{"formula": "AlInP2 (100) [P-4m2] [zincblende (110)] on top of polonium dioxide (110) [Fm-3m]", "xc": "r²SCAN+rVV10", "work of separation [J/m²]": 2.07, "shortest distance across [Å]": 1.78, "interface dipole [eV]": 2.18}